Computed values

## VWCrRh9 (R3m)
r²SCAN results
density of states at the Fermi energy: 0.71 per eV per atom

## PdPtCu2 (Cmmm)
r²SCAN results
density of states at the Fermi energy: 0.60 per eV per atom

## Ti2Cr4Ge3C3 (C2/c)
r²SCAN results
density of states at the Fermi energy: 0.57 per eV per atom

## Sc13Os3Br16 (Pnnm)
r2SCAN+rVV10 results
density of states at the Fermi energy: 0.32 per eV per atom